Calculated properties

C16 Zr$_2$Ni (I4/mcm), (101) surface plane, film thickness 4.1 Å; PBE; E$_{surf}$: 1.69 J m-2
MnCuSb (copper manganese antimonide) (F$\bar{4}$3m); PBEsol (remark: not the ground state); lattice parameter a: 5.973 Å [expt.: a = 6.05 Å (C1)]
1T-NbSe2 (P-3m1), sheet, 1 layer; LDA; mean density of states in a window of roughly ±0.2 eV centred on E$_F$: 0.704 states/eV per atom
TiVSi$_4$ (Amm2), (010) surface plane, film thickness 3.5 Å; BLYP; mean density of states in a window of roughly ±0.2 eV centred on E$_F$: 1.202 states/eV per atom
NaHS (sodium hydrosulfide) (P2$_1$/m), (110) surface plane, film thickness 8.7 Å; PBEsol; CBM depth below vacuum: 1.82 eV
CuGaAl$_4$O$_8$ (F$\bar{4}$3m), neutral interstitial lithium atom, vs. pure elements, 28 atoms/cell; MACE-MPA-0 (machine-learned potential); E$_f$: 1.47 eV
hexagonal Na3Sb (P63/mmc), (0001) surface, 18.9 Å film; HSE06; computed min. direct gap: 1.116 eV [expt.: bulk Na3Sb (α, P63/mmc): band gap 1.1 eV]
Y$_2$Si$_3$N$_4$O$_3$ (P$\bar{4}$2$_1$m), germanium atom occupying a silicon lattice site (next to 4 N), on 1 of 12 sublattice sites; PBE; lattice parameter a: 7.674 Å; c: 4.948 Å; avg. dopant–NN distance (4 neighbors): 1.846 Å; change in cell volume per atom: 1.009 %
ordered Hf$_{0.5}$Ti$_{0.5}$Ge (Amm2), (010) surface plane, film thickness 7.5 Å; LDA; mean density of states in a window of roughly ±0.2 eV centred on E$_F$: 0.747 states/eV per atom
MgSiN$_2$ (magnesium silicon nitride) (R3m), (11$\bar{2}$0) surface plane, film thickness 6.2 Å; PET-OMat-S (machine-learned potential); E$_{surf}$: 1.04 J m-2
CoNi2S4 (Fddd), Al substituting for Co, 1 in 4; PBEsol; lattice parameter a: 9.334 Å; unit-cell edge length b: 9.334 Å; c: 9.346 Å; avg. dopant–NN distance (4 neighbors): 2.244 Å; change in cell volume per atom: 3.182 %
PtCuAl$_4$ (I422), zinc atom occupying an aluminum lattice site, on 1 of 16 sublattice sites; PBE; mean density of states in a window of roughly ±0.4 eV centred on E$_F$: 0.374 states/eV per atom